With r2SCAN meta-GGA, we obtain for 2H-MoSeS in P63mc a net magnetic moment of 0.00 μB/atom. With r2SCAN meta-GGA, we obtain for orthorhombic NaClO4 in Cmcm a net magnetic moment of 0.00 μB/atom. Calculations on tetragonal TlAcLa2 in P42/mmc with r²SCAN+rVV10 (remark: the magnetic order is undecided) yield a net magnetic moment of 0.22 μB/atom. Calculations on monoclinic Zn2Li4Rb2Te7 in P2/m with r²SCAN+rVV10 yield a net magnetic moment of 0.00 μB/atom.